Calculated properties

BaMg2LaCo (space group P4/mmm), neutral Mg vacancy, 30-atom cell by DFT-r2SCAN → mean radial displacement of the defect's first coordination shell (positive outward) 0.098 Å, displacement d_max of the most displaced host atom 0.617 Å
Pb2CdS2Se (space group I4/mmm), P substituting for S, 5.56% P by DFT-r2SCAN → cell parameter a 4.170 Å, cell parameter along the c axis 17.53 Å, mean dopant–neighbour distance over the 6 closest atoms 2.879 Å, volumetric strain based on volume per atom -0.560 %
Au2SnSb (space group R-3m), (11-20) facet, 6.1-Å-thick slab by DFT-HSE06 → theoretical band gap Eg 0.00 eV
Co4Pt5Zn (space group P4/mmm), (110) surface, 7.6 Å film by WC → magnetic moment 0.95 Bohr magnetons per atom
MgLa2 (space group P4/mmm), (110) facet, 10.6-Å-thick slab by SG4 → theoretical band gap Eg 0.00 eV
Ni2Mn3O8 (space group C2/m) by N12 → maximum spin magnetic moment on a single atom 2.551 μB
La3Cu (space group Imm2), (100) surface, 7.2 Å film by DFT-HSE06 (remark: doubtful: it includes the strain energy of another functional's geometry) → surface energy σ 0.81 J/m^2
Ta2NbSb (space group P42/mmc), chromium substituting for niobium (Cr_Nb), 1 of 8 replaced by OFR2 (remark: doubtful: it includes the strain energy of another functional's geometry) → substitution energy 1.06 eV